Calculated properties

| formula | system | theory | remark | result |
|---|---|---|---|---|
| Mo(110) (clean surface) | N atom (bonded to 2 C and Ta) of intact adsorbed Ta(NtBu)(NEt2)3, θ = 0.65 nm⁻² | RPBE ΔSCF on r²SCAN+rVV10 geometries | its lab check passed, but had no case like this | N 1s binding energy (referenced to the Fermi level, calibrated to one measured line) 397.94 eV |
| hydroxylated w-ZnO(0001) with a bridging OH coverage of 5.6 nm⁻² | N atom (bonded to 2 C and Si, and to Zn of the surface) of intact adsorbed SiMe3(NMe2), θ = 0.92 nm⁻² | r²SCAN ΔSCF on r²SCAN+rVV10 geometries | its lab check passed, but had no case like this; the slab has an unscreened polarization field; the slab's own field lowers the top's lines by roughly 0.2 eV against the substrate's; a bond of the surface opens | N 1s binding energy (referenced to the vacuum level of the adsorbate-free surface, calibrated to one measured line) 403.02 eV |
| Si(100)-(2×1), with one NH2 and one H on each dimer, and every NH2 on the same side of the row | surface N atom (bonded to 2 H and Si, and to Al of the adsorbate; donating an H bond to N; 0.1 Å below the adsorbate-free surface's top heavy atom) beside intact adsorbed AlMe3, coverage 0.85 per nm² | r²SCAN ΔSCF on r²SCAN+rVV10 geometries | its lab check passed, but had no case like this | N 1s binding energy (referenced to the vacuum level of the adsorbate-free surface, calibrated to one measured line) 403.18 eV |
| α-cristobalite SiO2(101) with 4.9 single silanols per nm² | N atom (in C7H14HfN3; bonded to H, N and Hf; accepting an H bond from O, donating an H bond to O) of the adsorbed product of the step O-Hf(C5H5)(NMe2)2* + N2H4 → O-Hf(C5H5)(NMe2)(NHNH2)* + HNMe2 (earlier: HfCp(NMe2)3 binds at O-H and loses NMe2 as HNMe2), coverage 0.61 per nm² | r²SCAN ΔSCF on r²SCAN+rVV10 geometries | its lab check passed, but had no case like this; the product may have lower forms | N 1s binding energy (referenced to the vacuum level of the adsorbate-free surface, calibrated to one measured line) 404.56 eV |
| β-Si3N4 (0001) facet functionalized with NH2 at 6.0/nm² and NH at 6.0/nm² | surface N atom (bonded to H and Si, and to W of the adsorbate; accepting an H bond from N, donating an H bond to N; level with the adsorbate-free surface's top heavy atom) beside the adsorbed product of the step N-W(NtBu)2(NMe2)* + NH3 → N-W(NtBu)2(NH2)* + HNMe2 (earlier: W(NtBu)2(NMe2)2 binds at N-H and loses NMe2 as HNMe2), θ = 0.67 nm⁻² | PBEsol ΔSCF on r²SCAN+rVV10 geometries | its lab check passed, but had no case like this; the product may have lower forms | N 1s binding energy (referenced to the vacuum level of the adsorbate-free surface, calibrated to one measured line) 401.12 eV; ΔBE(N 1s) vs. the substrate peak 0.57 eV |
| bare NiSi(010), in the setting Pnma, whose b is the shortest axis | N atom (bonded to 3 C, and to Si of the surface) of intact adsorbed NMe3, coverage 0.89 per nm² | PBEsol ΔSCF on r²SCAN+rVV10 geometries | its lab check passed, but had no case like this; the thin slab distorts; the surface is metastable, as it has a lower form | N 1s binding energy (referenced to the Fermi level, calibrated to one measured line) 401.19 eV |
| pristine AlN (10-10) facet | surface N atom (bonded to 3 Al, and to C of the adsorbate; level with the adsorbate-free surface's top heavy atom) beside reacted W(CO)6 (split into C6O5W (on Al and N) and O (on Al)), θ = 1.08 nm⁻² | HSE06 ΔSCF on r²SCAN+rVV10 geometries | its lab check passed, but had no case like this; other products may be lower | N 1s binding energy (referenced to the vacuum level of the adsorbate-free surface, calibrated to one measured line) 402.69 eV; ΔBE(N 1s) vs. the substrate peak 1.57 eV |
| hydroxylated m-ZrO2(-111) at a bridging OH coverage of 4.5 nm⁻² | N atom (bonded to 2 C and Si) of intact adsorbed SiH3(NiPr2), θ = 0.75 nm⁻² | PBEsol ΔSCF on r²SCAN+rVV10 geometries | its lab check passed, but had no case like this; a bond of the surface opens | N 1s binding energy (referenced to the vacuum level of the adsorbate-free surface, calibrated to one measured line) 402.12 eV |
| uncovered, distorted (100) face of TaN in its cubic phase | surface N atom (bonded to 5 Ta, and to Ga of the adsorbate; 0.5 Å below the adsorbate-free surface's top heavy atom) beside intact adsorbed GaMe3, θ = 0.65 nm⁻² | PBEsol ΔSCF on r²SCAN+rVV10 geometries | its lab check passed, but had no case like this; the thin slab distorts; the surface is metastable, as it has a lower form; the slab is probably too thin, so it may be 0.4 eV off | N 1s binding energy (referenced to the Fermi level, calibrated to one measured line) 397.95 eV; ΔBE(N 1s) vs. the substrate peak -0.69 eV |
| amorphous InGa3Zn2O8 with an amorphous Al2O3 overlayer | added N atom (bonded to 1 H at 1.01 Å and 3 Al at 1.81 to 1.94 Å; 0.8 Å into the amorphous Al2O3 from the interface) at an O vacancy with added NH (charge 0; 0.6 Å into the amorphous Al2O3 from the interface) in a stack | HSE06 ΔSCF | atoms' shifts narrowly missed their lab check; one small model of the interface; includes a wider rearrangement of the stack | core-level N 1s binding energy (on a scale that puts the mean O 1s line of the amorphous Al2O3 at 531 eV, calibrated to one measured line of each element) 397.38 eV |
| bare α-Al2O3(0001) | N atom (bonded to 2 C and Ta, and to Al of the surface; N-C 1.48 to 1.49 Å, N-Ta 2.44 Å, N-surface Al 1.94 Å) of intact adsorbed Ta(NMe2)5, coverage 0.73 per nm² | r²SCAN ΔSCF on r²SCAN+rVV10 geometries | its lab check passed, but had no case like this; partly dissociated, with a bond stretched by over 18%; at best metastable, as a reacted form is lower | N 1s binding energy (referenced to the vacuum level of the adsorbate-free surface, calibrated to one measured line) 403.42 eV |
| bare GaN(10-10) | surface N atom (bonded to 3 Ga, and to Si of the adsorbate; level with the adsorbate-free surface's top heavy atom) beside reacted SiH4 (split into SiH3 (on N) and H (on Ga)), coverage 1.01 per nm² | r²SCAN ΔSCF on r²SCAN+rVV10 geometries | its lab check passed, but had no case like this; other products may be lower | N 1s binding energy (referenced to the vacuum level of the adsorbate-free surface, calibrated to one measured line) 402.41 eV; ΔBE(N 1s) vs. the substrate peak 0.62 eV; initial-state term of ΔEB(N 1s) relative to the substrate line 0.19 eV; final-state component of the N 1s CLS (referenced to the substrate line) 0.43 eV |
| monoclinic ZrO2(010) between TiN(001) electrodes with 5.5 more O per nm² | N atom (bonded to 4 Ti at 1.91 to 2.35 Å and 1 La at 2.35 Å; bonded to the added La; 0.3 Å into the electrode from the electrode's outer plane) at La on Ti's site (0.6 Å outside the electrode's outer plane) in a stack | LAK ΔSCF on r²SCAN geometries | atoms' shifts narrowly missed their lab check; one small model of the interface | N 1s BE (vs. EF, calibrated to one measured line) 395.75 eV; N 1s core-level shift relative to the mean binding energy inside the defect-free electrode -1.37 eV |
| OH/H-terminated Si0.5Ge0.5(100) (OH on Si and H on Ge of each dimer, alternating sides along the row) | N atom (in C8H25N4Zr; bonded to H, 2 C and Zr) of reacted Zr(NMe2)4 (turned into C8H25N4Zr (with H from the slab, on O)), θ = 0.82 nm⁻² | HSE06 ΔSCF on r²SCAN+rVV10 geometries | its lab check passed, but had no case like this; one random arrangement of the alloy; other products may be lower | N 1s binding energy (referenced to the vacuum level of the adsorbate-free surface, calibrated to one measured line) 404.38 eV |
| clean monoclinic HfO2(001) surface | N atom (in H7NSi3; bonded to 3 Si) of reacted trisilylamine (split into H8NSi3 (on Hf and O) and H (on Hf)), θ = 0.95 nm⁻² | PBEsol ΔSCF on r²SCAN+rVV10 geometries | its lab check passed, but had no case like this; the surface is metastable, as it has a lower form; other products may be lower | N 1s binding energy (referenced to the vacuum level of the adsorbate-free surface, calibrated to one measured line) 403.20 eV |
| bare Pd(111) | N atom (in C6H18N3Ti; bonded to 2 C and Ti) of the adsorbed product of the step Ti(NMe2)4 → Ti(NMe2)3* + NMe2*, coverage 0.95 per nm² | PBEsol ΔSCF on r²SCAN+rVV10 geometries | its lab check passed, but had no case like this; the product may have lower forms | N 1s binding energy (referenced to the Fermi level, calibrated to one measured line) 397.87 eV |
| bare hexagonal La2O3(0001) surface | N atom (bonded to 2 C and Si, and to La of the surface; one of 2 alike) of intact adsorbed SiMe2(NMe2)2, θ = 0.83 nm⁻² | r²SCAN ΔSCF on r²SCAN+rVV10 geometries | its lab check passed, but had no case like this; a little less sure, as it converged slowly | N 1s binding energy (referenced to the vacuum level of the adsorbate-free surface, calibrated to one measured line) 402.03 eV |
| amorphous InGaZnO4 bearing 6.9 OH groups per square nanometer | N atom (in C6H16HfN2; bonded to 2 C and Hf) of the adsorbed product of the step O-H* + O-Hf(NEtMe)3* → (O)2Hf(NEtMe)2* + HNEtMe (earlier: Hf(NEtMe)4 binds at O-H and loses NEtMe as HNEtMe), θ = 0.86 nm⁻² | PBEsol ΔSCF on r²SCAN+rVV10 geometries | its lab check passed, but had no case like this; one small patch, and a learned potential made the glass; the surface is metastable, as it has a lower form; the product may have lower forms | N 1s binding energy (referenced to the vacuum level of the adsorbate-free surface, calibrated to one measured line) 402.96 eV |
| pristine TiN (100) facet | N atom (bonded to 2 C and Hf) of intact adsorbed Hf(NEtMe)4, θ = 0.56 nm⁻² | PBEsol ΔSCF on r²SCAN+rVV10 geometries | its lab check passed, but had no case like this; the hole is probably overscreened in this small cell; a charge-transfer final state, so the main line may lie higher | N 1s binding energy (referenced to the Fermi level, calibrated to one measured line) 398.74 eV; ΔBE(N 1s) vs. the substrate peak 1.30 eV |
| amorphous Si2N2O with 1.7 NH2, 3.4 OH and 3.4 NH per nm² | surface N atom (bonded to 3 H and Si; donating an H bond to F, donating an H bond to N; 0.5 Å below the adsorbate-free surface's top heavy atom) beside intact adsorbed WF6, coverage 0.85 per nm² | PBEsol ΔSCF on r²SCAN+rVV10 geometries | its lab check passed, but had no case like this; one small patch, and a learned potential made the glass; the surface is metastable, as it has a lower form; a bond of the surface opens | N 1s binding energy (referenced to the vacuum level of the adsorbate-free surface, calibrated to one measured line) 405.88 eV; ΔBE(N 1s) vs. the substrate peak 3.59 eV |
| pristine InP (110) facet | N atom (bonded to H and 2 Si, and to In of the surface) of intact adsorbed SiMe3(NHSiMe3), θ = 0.68 nm⁻² | r²SCAN ΔSCF on r²SCAN+rVV10 geometries | its lab check passed, but had no case like this | N 1s binding energy (referenced to the vacuum level of the adsorbate-free surface, calibrated to one measured line) 403.51 eV |
| beta-Ga2O3 (010) (clean surface) | N atom (bonded to 2 C and Hf, and to Ga of the surface; N-C 1.49 to 1.50 Å, N-Hf 2.20 Å, N-surface Ga 2.02 Å) of intact adsorbed HfCp(NMe2)3, θ = 0.73 nm⁻² | HSE06 ΔSCF on r²SCAN+rVV10 geometries | its lab check passed, but had no case like this; the surface is metastable, as it has a lower form; partly dissociated, with a bond stretched by over 18%; a bond of the surface opens | N 1s binding energy (referenced to the vacuum level of the adsorbate-free surface, calibrated to one measured line) 404.89 eV |
| bare Cu(111) | N atom (bonded to 2 C and Ge; N-C 1.44 to 1.45 Å, N-Ge 1.82 Å; one of 2 alike) of intact adsorbed Ge(NMe2)4, coverage 1.14 per nm² | r²SCAN ΔSCF on r²SCAN+rVV10 geometries | its lab check passed, but had no case like this; the hole is probably overscreened in this small cell | N 1s binding energy (referenced to the Fermi level, calibrated to one measured line) 399.40 eV |
| bare Ta(110) | N atom (in NH; bonded to H, and to 4 Ta of the surface) of the adsorbed product of the step NH2* → NH* + H* (earlier: NH2 is adsorbed alone), coverage 0.81 per nm² | r²SCAN ΔSCF on r²SCAN+rVV10 geometries | the product may have lower forms | N 1s binding energy (referenced to the Fermi level, calibrated to one measured line) 397.29 eV |